First-principles data

[SevenNet-0 (machine-learned potential)] monoclinic ordered Ba0.5Sr0.5Ga2 in P2/m, #10: heat of formation = -0.50 eV atom⁻¹
[PET-OMat-S (machine-learned potential)] cubic Y3GeC in Pm-3m, #221: heat of formation = -0.60 eV atom⁻¹
[SCAN] rhombohedral Be4NaSb3 in R-3m, #166 (remark: doubtful: it includes the strain energy of another functional's geometry): heat of formation = 0.10 eV atom⁻¹
[PBEsol] orthorhombic Zn2Hg4MgTe7 in Imm2, #44: heat of formation = -0.30 eV atom⁻¹
[vdW-DF-C09] rhombohedral Cu2AgBa in R-3m, #166: heat of formation = -0.01 eV atom⁻¹
[OFR2] orthorhombic Au3Mo in Pmmn, #59 (remark: doubtful: it includes the strain energy of another functional's geometry): heat of formation = 0.32 eV atom⁻¹
[HSE06] rhombohedral ordered Ge1.5Si0.5C3 in R3m, #160 (remark: doubtful: it includes the strain energy of another functional's geometry): heat of formation = 0.87 eV atom⁻¹
[vdW-DF-C09] tetragonal CoRuSi in P4/nmm, #129 (remark: doubtful: it includes the strain energy of another functional's geometry): heat of formation = -0.35 eV atom⁻¹
[r2SCAN] PAsTe3 in P21/m: heat of formation = 0.13 eV atom⁻¹
[r2SCAN] monoclinic Nb2TiSi3Ge3 in C2, #5: heat of formation = -0.43 eV atom⁻¹
[HSE06] monoclinic Ge2H7NS in Cc, #9 (remark: doubtful: it includes the strain energy of another functional's geometry): heat of formation = -0.11 eV atom⁻¹
[PBEsol] hexagonal AlAuV4B2 in P-6m2, #187: heat of formation = -0.30 eV atom⁻¹
[PBEsol] trigonal FeBaGeO6 in P312, #149: heat of formation = -1.68 eV atom⁻¹
[PET-MAD-S 1.6 (machine-learned potential)] orthorhombic TlGaTe2 (thallium gallium telluride) in Ama2, #40: heat of formation = -0.36 eV atom⁻¹
[PET-OMat-S (machine-learned potential)] Nb2MnIr2NiAl2 in P-4m2: heat of formation = -0.54 eV atom⁻¹
[optB88-vdW] Mn4Co5 in I4/mmm (remark: doubtful: it includes the strain energy of another functional's geometry): heat of formation = 0.12 eV atom⁻¹
[optB88-vdW] GeSb2Se4 in I-4m2: heat of formation = -0.13 eV atom⁻¹
[PBEsol+D3] tetragonal Al3Au5 in P4/mmm, #123 (remark: doubtful: it includes the strain energy of another functional's geometry): heat of formation = -0.37 eV atom⁻¹
[HSE06] orthorhombic FeCo5 in Cmmm, #65: heat of formation = -0.18 eV atom⁻¹
[PET-OMat-S (machine-learned potential)] orthorhombic CoGe2 (cobalt digermanide) in Cmce, #64: heat of formation = -0.15 eV atom⁻¹
[PBEsol] YPb2 in I41/amd: heat of formation = -0.18 eV atom⁻¹ [measured: YPb2 (phase not stated): formation enthalpy = -111.7 kJ/mol, or -0.3859 eV/atom (direct isoperibol calorimetry)]
[optB88-vdW] LiTa3O8 in P21/c (remark: doubtful: it includes the strain energy of another functional's geometry): heat of formation = -3.09 eV atom⁻¹
[HSE06] orthorhombic YBO2Se in Cmc2_1, #36: heat of formation = -2.69 eV atom⁻¹
[AM05] cubic Rh2NbMg in Fm-3m, #225: heat of formation = -0.43 eV atom⁻¹